DFT results

formula, space group, functional, intrinsic resistivity at 300 K [uOhm cm]
orthorhombic YCoGa₂, Cmcm, PBEsol, 51.4
rhombohedral Li₃Al₂, R-3m, r2SCAN, 10.5
Heusler MgPd₂In, -, r2SCAN, 6.2
tetragonal LiPt₂Be, P4/mmm, r2SCAN, 3.4